DFT results

With HSE06, we obtain for AgSbO(SeO$_{3}$)$_{2}$ (#63) a calculated 1L band gap of 3.42 eV.

With r²SCAN with HSE06 band edges, we obtain for Cl replacing O (ClO) in Ba$_{2}$Hf$_{3}$O$_{8}$ (#12) (atomic position 4i: 0.4, 0, 0.53) (remark: further charges may be stable) a (+1/0) thermodynamic transition level above the valence band edge of 4.90 eV and a (+1/0) thermodynamic transition level below the conduction band edge of 0.80 eV.